DFT results

Si hopping along Si¹⁺-O-Si³⁺ at a Si(110)/SiO2 interface, model C (across 29: Si-O-Si 144°) at +3.2% strain by PET-MAD (a learned potential) => formation energy referenced to the atom in crystalline Si 2.24 eV, activation energy for migration 1.81 eV